According to r2SCAN on HSE06 geometries, the (Ca_Al–Cuᵢ) defect complex in corundum (Al₂O₃) (charge -1, spin 1/2, about C3 symmetry, nucleus: O with 3 Al at 1.79 to 1.88 Å and 1 Cu at 2.10 Å, 2.46 Å from the atom with the most spin, mean of 3 alike) (remark: this charge is never the stable one; the sign means little, as η is near 1) has a ¹⁷O CQ of 1.99 MHz. At the r2SCAN on HSE06 geometries level, the (F_O–Vac_O) defect complex in HfO₂ in Pca2₁, #29 (charge 0, spin 1/2, on the O site with 3 Hf at a mean 2.10 Å and the O site with 4 Hf at a mean 2.18 Å, about C1 symmetry, nucleus: O with 3 Hf at 2.03 to 2.12 Å, 4.37 Å from the atom with the most spin) (remark: the electron may be partly the host's own) shows a ¹⁷O CQ of 1.35 MHz and a spin density integrated over the atom's Voronoi cell of 0.029 electrons.